Simulation summary

Compound, Space group, System, Method, Remark, Result
SnSi3, P3m1, "As substituting for Sn (site 2 of 2), 1 in 8", HSE06, -, substitution energy 0.16 eV
NiSn, "P63/mmc, hexagonal", -, vdW-DF2, -, average DOS within approximately ±0.2 eV of the Fermi level 0.528 states/eV per atom; average Fermi velocity 6.955 10⁵ m/s
MnCO3, P2/c, "Sn substituting for C, 1 in 6", MGGAC, not the ground state, net spin magnetic moment per cell 30 Bohr magnetons; maximum site-projected spin moment 4.619 Bohr magnetons
CaCu4In, "F-43m, cubic", "point defect v_Ca⁰, simulation box of 24 atoms", r²SCAN, -, average DOS within approximately ±0.4 eV of the Fermi level 0.462 states/eV per atom